DFT results

Rb2KPuO5 (Immm) | r2SCAN+U | magnetic moment 0.00 μB per atom
Ti2Cu3 (P4/nmm) | r2SCAN | magnetic moment 0.00 μB per atom
Gd2Zn17 (R-3m) | r2SCAN | magnetic moment 0.00 μB per atom
InPuBr5 (P-1) | r2SCAN+rVV10 | magnetic moment 0.00 μB per atom
Eu2SI2 (R-3m) | r2SCAN+rVV10 | magnetic moment 2.80 μB per atom
Ag3IrBr2F6 (C2/m) | r2SCAN | magnetic moment 0.00 μB per atom
Ni15Zn4Sn (P4/mmm) | r2SCAN | magnetic moment 0.31 μB per atom
NaTl3Np2Te6 (C2/m) | r2SCAN+rVV10 | magnetic moment 0.00 μB per atom
Y6CrSb2 (P-62m) | r2SCAN+rVV10 | magnetic moment 0.08 μB per atom
Cr6AlP (Pm-3) | r2SCAN | magnetic moment 0.00 μB per atom
CaCrF5 (Immm) | r2SCAN+U | magnetic moment 0.00 μB per atom
LaFeAl3 (Pm-3m) | r2SCAN | magnetic moment 0.00 μB per atom
CsTlPaBr6 (P-31c) | r2SCAN+rVV10 | magnetic moment 0.11 μB per atom
Ba2ScSnO6 (Fm-3m) | r2SCAN | magnetic moment 0.10 μB per atom
Y5InGa2 (I4/mcm) | r2SCAN | magnetic moment 0.16 μB per atom
YB12H12 (C2/c) | r2SCAN | magnetic moment 0.00 μB per atom
VPt3 (Pmmn) | r2SCAN | magnetic moment 0.00 μB per atom; vs experimental value: VPt3 (Cu3Au type, Pm-3m): saturation moment per atom 0.0253 μB (atomically ordered)
Sr2NiTeO6 (Fm-3m) | r2SCAN+U | magnetic moment 0.00 μB per atom
TiCu2Au3 (P4/mmm) | r2SCAN | magnetic moment 0.16 μB per atom
Zr2Co4Ga3 (Cmce) | r2SCAN | magnetic moment 0.00 μB per atom
NiS2O6 (R3) | r2SCAN+U+rVV10 | magnetic moment 0.00 μB per atom
Gd2PtBr2 (R-3m) | r2SCAN+rVV10 | magnetic moment 3.07 μB per atom
Ti3Rh2Au (P4/mmm) | r2SCAN | magnetic moment 0.31 μB per atom
TiCr2B4 (Immm) | r2SCAN | magnetic moment 0.00 μB per atom
EuCo2Si2 (I4/mmm) | r2SCAN | magnetic moment 1.38 μB per atom
MnPt8 (I4/mmm) | r2SCAN | magnetic moment 0.62 μB per atom
TiPdIn2 (Cmcm) | r2SCAN | magnetic moment 0.00 μB per atom
Fe4RuRh15 (P4/mmm) | r2SCAN | magnetic moment 0.00 μB per atom
MgFeVO4 (P41) | r2SCAN+U | magnetic moment 0.43 μB per atom
Ba8Pd3Au (R-3m) | r2SCAN+rVV10 | magnetic moment 0.06 μB per atom
Ca2AgIrO6 (P1) | r2SCAN | magnetic moment 0.00 μB per atom
Ti3Rh2Ir (P4/mmm) | r2SCAN | magnetic moment 0.00 μB per atom